DFT results

According to LAK on r2SCAN geometries, an H atom (of a hydroxyl; nearest O at 0.969 and 2.42 Å; its O has Zn at 2.06 Å (which has 4 O), Zn at 2.07 Å (4 O), In at 2.24 Å (6 O)) at interstitial H (charge -1; as a hydroxyl; nearest metals Zn at 2.6 Å, Zn at 2.7 Å, In at 2.7 Å, In at 2.9 Å and Zn at 3.4 Å) in InGaZnO₄ in the amorphous state (remark: such values missed their lab check, which had only other elements; a learned potential made the glass; it may ionize in a larger cell; metals trap two of the electrons, and in HSE06 such forms are almost never as stable as charge +1) has a ²H C_Q of 0.294 MHz and a quadrupole asymmetry parameter η of 0.01.